## orthorhombic InMgP2C2 [Pmm2]
PET-MAD-S 1.6 (machine-learned potential) results
energy of formation: 0.36 eV per atom